* amorphous lanthanum aluminum silicon titanium oxide (La0.5Al0.38Si0.07Ti0.05O1.56): HSE (remark: a learned potential made the glass) computed electronic gap counting tail states 5.02 eV
* a-Hf25Mg10.4Sr3.1O57.9N3.7: r²SCAN+rVV10 (remark: a learned potential made the glass) density 7.711 g/cm^3, tensile modulus 128 GPa, average coordination number of the cations 5.88, mean bond length 2.137 Å, energy of formation -3.39 eV atom⁻¹
* a-Si27.3Sr11.7O50N11: r²SCAN (remark: a learned potential made the glass) ε(0) 8.65
* amorphous zinc tin zirconium oxide (Zn0.49Sn0.39Zr0.12O1.51): r²SCAN+rVV10 (remark: a learned potential made the glass) density 6.047 g/cm^3, tensile modulus 113 GPa, average coordination number of the cations 5.20, mean bond length 2.046 Å, energy of formation -1.95 eV atom⁻¹
* amorphous Ga70Sn30 oxide: r²SCAN with HSE06's shift (remark: a learned potential made the glass) computed Tauc bandgap Eg 2.64 eV, refractive index at 633 nm 1.961
* a-Zn-Ge-Te-O (cation ratio Zn:Ge:Te = 18:5:77): r²SCAN+rVV10 (remark: a learned potential made the glass) density 5.455 g/cm^3, tensile modulus 45.0 GPa, average coordination number of the cations 4.10, mean bond length 1.957 Å, energy of formation -1.19 eV atom⁻¹
* amorphous zirconium gallium tellurium oxide (Zr0.7Ga0.1Te0.2O1.95): r²SCAN with HSE06's shift (remark: a learned potential made the glass) computed Tauc bandgap Eg 4.24 eV, refractive index at 633 nm 2.156
* a-Hf17.5Sc12.4Al10O43.3N16.8: r²SCAN with HSE06's shift (remark: a learned potential made the glass) computed Tauc bandgap Eg 3.94 eV, refractive index at 633 nm 2.204
* a-Se-As (6 at.% As, balance Se): r²SCAN (remark: a learned potential made the glass) ε(0) 8.78
* amorphous zinc silicon tin indium oxide (Zn0.35Si0.29Sn0.22In0.14O1.58): r²SCAN with HSE06's shift (remark: a learned potential made the glass) refractive index at 633 nm 1.859
* a-Se-As-Ge (12 at.% As and 11.5 at.% Ge, balance Se): a learned potential density 4.082 g/cm^3, number density (ρN) 31.61 atoms/nm³, ⟨CN⟩ 2.352
* amorphous zinc tin aluminum silicon oxide (Zn0.65Sn0.15Al0.13Si0.07O1.285): r²SCAN with HSE06's shift (remark: a learned potential made the glass) refractive index at 633 nm 1.929